DFT results

Crystal; Space group; System; Theory; Remark; Result
ordered Hf0.5Zr2.5Si2(211) surface; P4/m, no. 83; -; r2SCAN; on (211), with the saddle 1.17 eV below the gas; barrier to splitting gaseous H2O in r2SCAN 0.00 eV
Nb2Mo(110) surface; I4/mmm, no. 139; -; r2SCAN; on (110), with the saddle 0.48 eV below the gas; barrier to splitting gaseous H2O in r2SCAN 0.00 eV
Ti6Sn2As(11-21) surface; P-62m, no. 189; -; r2SCAN; on the TiSn side of (11−21), with the saddle 0.81 eV below the gas; barrier to splitting gaseous H2O in r2SCAN 0.00 eV
Ta8Sn(10-10) surface; R-3, no. 148; -; r2SCAN; on (10−10), with the saddle 0.68 eV below the gas; barrier to splitting gaseous H2O in r2SCAN 0.00 eV
ZrTa2B4(112) surface; Immm, no. 71; -; r2SCAN; on (112), with the saddle 0.76 eV below the gas; barrier to splitting gaseous H2O in r2SCAN 0.00 eV
Mn5Ga(010) surface; Cmmm, no. 65; -; r2SCAN; on the Mn side of (010), with the saddle 0.25 eV below the gas; barrier to splitting gaseous H2O in r2SCAN 0.00 eV
Hf3Zn3C(111) surface; Fd-3m, no. 227; -; r2SCAN; on the Hf side of (111), with the saddle 0.89 eV below the gas; barrier to splitting gaseous H2O in r2SCAN 0.00 eV
Zr4GeN2(130) surface; Cmcm, no. 63; -; r2SCAN; on (130), with the saddle 0.72 eV below the gas; barrier to splitting gaseous H2O in r2SCAN 0.00 eV
VCrIr2(111) surface; P4/mmm, no. 123; -; r2SCAN; on (111); barrier to splitting gaseous H2O in r2SCAN 0.00 eV
HfTi2AlN(130) surface; Cmcm, no. 63; -; r2SCAN; on (130), with the saddle 0.82 eV below the gas; barrier to splitting gaseous H2O in r2SCAN 0.00 eV
V2AlN(10-10) surface; P6_3/mmc, no. 194; -; r2SCAN; on (10−10), with the saddle 0.02 eV below the gas; barrier to splitting gaseous H2O in r2SCAN 0.00 eV
inverse perovskite Ti3AlN(100) surface; -; -; r2SCAN; on the TiAl side of (100), with the saddle 0.31 eV below the gas; barrier to splitting gaseous H2O in r2SCAN 0.00 eV
Ti7Sn4(110) surface; C2/m, no. 12; -; r2SCAN; on (110), with the saddle 0.79 eV below the gas; barrier to splitting gaseous H2O in r2SCAN 0.00 eV
V2Cu3Sb4(11-20) surface; P6_3/mmc, no. 194; -; r2SCAN; on (11−20), O next to V, H to Cu and V; "barrier to splitting gaseous H2O in r2SCAN 0.25 eV; barrier to splitting adsorbed H2O in r2SCAN 1.07 eV; transition-state energy for splitting H2O in r2SCAN 0.25 eV; energy of H2O's fragments side by side in r2SCAN -0.50 eV"
Zr4CN3(01-18) surface; R-3m, no. 166; -; r2SCAN; on (01−18), with the saddle 0.53 eV below the gas; barrier to splitting gaseous H2O in r2SCAN 0.00 eV
Zr4Pt2N; Fd-3m; (111) surface; r2SCAN; on the Zr3Pt side of (111), with the saddle 0.94 eV below the gas; barrier to splitting gaseous H2O in r2SCAN 0.00 eV
V3Mn2Ru; P4/mmm; (103) surface; r2SCAN; on (103), with the saddle 0.23 eV below the gas; barrier to splitting gaseous H2O in r2SCAN 0.00 eV
BaAuGa2Ge(103) surface; I4mm, no. 107; -; r2SCAN; on the GaGe side of (103), with the saddle 0.26 eV below the gas; barrier to splitting gaseous H2O in r2SCAN 0.00 eV
Y2Zr2N3(31-1) surface; C2/m, no. 12; -; r2SCAN; on (31−1), with the saddle 0.61 eV below the gas; barrier to splitting gaseous H2O in r2SCAN 0.00 eV
Hf5Ge2Si2(100) surface; Cmce, no. 64; -; r2SCAN; on (100), with the saddle 0.79 eV below the gas; barrier to splitting gaseous H2O in r2SCAN 0.00 eV
V8Tc(2-1-13) surface; R-3, no. 148; -; r2SCAN; on (2−1−13), with the saddle 0.54 eV below the gas; barrier to splitting gaseous H2O in r2SCAN 0.00 eV
Pd5B; P21/c; (110) surface; r2SCAN; on (110), O next to B, H to Pd; "barrier to splitting gaseous H2O in r2SCAN 0.20 eV; barrier to splitting adsorbed H2O in r2SCAN 0.88 eV; transition-state energy for splitting H2O in r2SCAN 0.197 eV; energy of H2O's fragments side by side in r2SCAN -0.75 eV"
Hf5MoSi4(201) surface; P4/m, no. 83; -; r2SCAN; on (201), with the saddle 1.00 eV below the gas; barrier to splitting gaseous H2O in r2SCAN 0.00 eV
Ag8GaAl2(51-1) surface; C2/m, no. 12; -; r2SCAN; on (51−1), O next to Al, H to Ag and Al; "barrier to splitting gaseous H2O in r2SCAN 0.39 eV; barrier to splitting adsorbed H2O in r2SCAN 0.84 eV; transition-state energy for splitting H2O in r2SCAN 0.39 eV; energy of H2O's fragments side by side in r2SCAN -0.54 eV"
AuCu3-type TmIn3(111) surface; -; -; r2SCAN; on (111), with the saddle 0.09 eV below the gas; barrier to splitting gaseous H2O in r2SCAN 0.00 eV
Ta2NbOs(110) surface; Fm-3m, no. 225; -; r2SCAN; on (110), with the saddle 0.62 eV below the gas; barrier to splitting gaseous H2O in r2SCAN 0.00 eV
HfGe2 (hafnium digermanide); Cmcm, no. 63; (010) facet; r2SCAN; on (010), O next to Hf, H to Ge and Hf; "barrier to splitting gaseous H2O in r2SCAN 0.45 eV; barrier to splitting adsorbed H2O in r2SCAN 0.97 eV; transition-state energy for splitting H2O in r2SCAN 0.448 eV"
Zr3Bi2Te(010) surface; Cmcm, no. 63; -; r2SCAN; on (010), with the saddle 0.82 eV below the gas; barrier to splitting gaseous H2O in r2SCAN 0.00 eV
rhombohedral Th2Fe7(0001) surface; -; -; r2SCAN; on (0001), with the saddle 0.51 eV below the gas; barrier to splitting gaseous H2O in r2SCAN 0.00 eV
TiAl2(131) surface; Cmmm, no. 65; -; r2SCAN; on (131), with the saddle 0.27 eV below the gas; barrier to splitting gaseous H2O in r2SCAN 0.00 eV
Zr4Cu3(001) surface; I4/mmm, no. 139; -; r2SCAN; on the Zr side of (001), with the saddle 0.85 eV below the gas; barrier to splitting gaseous H2O in r2SCAN 0.00 eV
LaNi2Si2(103) surface; I4/mmm, no. 139; -; r2SCAN; on (103), with the saddle 0.39 eV below the gas; barrier to splitting gaseous H2O in r2SCAN 0.00 eV